rhombohedral nickel(II) sulfide (11-20)/rhombohedral copper aluminum oxide (01-12) interface | r2SCAN+rVV10 (remark: this method failed a lab check: work of separation) | work of separation: 0.628 J/m²
cubic magnesium oxide (100)/tetragonal InGaAs₂(001) [zincblende (100)] interface | r2SCAN+rVV10 | work of separation: 0.673 J/m² | shortest distance across: 2.02 Å | interface dipole: -1.85 eV
Pna21 MgSiN2(010) on P63mc AlN(11-20) | r2SCAN+rVV10 | work of separation: 4.80 J/m² | shortest distance across: 1.79 Å | interface dipole: -0.423 eV
cubic gallium antimonide (110)/cubic lead sulfide (110) interface, coincidence cell 3 | r2SCAN+rVV10 | work of separation: 0.940 J/m² | shortest distance across: 2.36 Å | interface dipole: 0.615 eV